Computed values

Sc2TiSiO7(010) in Cm, monoclinic, 4.3 Å thick film | PBEsol | surface energy per unit area: 1.41 J/m^2
ThCr2Si2-type BaRh2As2(101) in I4/mmm, tetragonal, 11.5 Å thick film | r2SCAN | surface energy per unit area: 0.83 J/m^2